First-principles data

Calculations on SnSe, doped with 10^18.56 cm⁻³ Na, grown at 300 °C with anion share 1 with VASP (PBEsol with hybrid band edges) yield a log10 of the hole concentration in cm⁻³ of 18.57 and a supersaturation Δμ of -0.203 eV. With HSE06 defect energies with mass action, we obtain for WSe₂ containing 10^20.56 Nb atoms/cm³, grown at 800 °C and anion richness 0.3 (0 = anion-poor, 1 = anion-rich) a log10 of the hole concentration in cm⁻³ of 20.56 and a supersaturation Δμ of -0.132 eV. Calculations on Si, doped with 10^18.5 cm⁻³ B, grown at 900 °C with our DFT code (r²SCAN) yield a log10 of the hole concentration in cm⁻³ of 18.50, an acceptor energy level of 0.0274 eV and a supersaturation Δμ of -0.326 eV. Calculations on WS2, doped with 10^20.67 cm⁻³ Ta, grown at 1100 °C with anion share 0.85 with VASP (PBEsol) yield a log10 of the hole concentration in cm⁻³ of 20.67 and a supersaturation Δμ of -0.194 eV. With HSE06 defect energies in mass action, we obtain for SiC (polytype 4H, dopant Al, dopant concentration 10^17.5/cm³, growth temp. 1880 °C, anion share 1) a log10 of the hole concentration in cm⁻³ of 16.71, a log₁₀(compensating charge density/cm⁻³) of 12.59, a log₁₀ of the solute saturation concentration in cm⁻³ of 19.92 and a supersaturation Δμ of -1.70 eV. Calculations on arsenic-doped ZnTe with a dopant concentration of 10^18.2 cm⁻³, annealed at 250 °C after growth at 250 °C, an anion share of 0.23 and a hydrogen partial pressure of 10^−1 bar with our DFT code (r²SCAN) yield a log10 of the hole concentration in cm⁻³ of 18.05 and a supersaturation Δμ of -0.189 eV. Calculations on GaAs containing 10^19 Be atoms/cm³, grown at 875 °C and anion richness 0.8 (0 = anion-poor, 1 = anion-rich) with our DFT code (r²SCAN) yield a log10 of the hole concentration in cm⁻³ of 19.00, an acceptor energy level of 0.0202 eV, a log₁₀ of the solute saturation concentration in cm⁻³ of 20.47 and a supersaturation Δμ of -0.739 eV. Calculations on GaSe co-doped with 10^16.6 cm⁻³ N and 10^16 cm⁻³ O and grown at 900 °C with an anion share of 1 with our DFT code (r²SCAN) yield a log10 of the hole concentration in cm⁻³ of 15.75, a log₁₀(compensating charge density/cm⁻³) of 14 and a supersaturation Δμ of 0.343 eV.